Computed values

At the GAM level, Ti substituting for Mo in MoN (space group P3m1) (1 in 18) (remark: doubtful: it includes the strain energy of another functional's geometry) shows a substitution energy of -3.18 eV.
At the r2SCAN+rVV10 level, a Hf dopant on a Bi site (HfBi) (3-fold site) in CaBi₂TiO₆ (space group R3, rhombohedral) (site fraction 1/6) (remark: doubtful: it includes the strain energy of another functional's geometry) shows a substitution energy of -5.52 eV.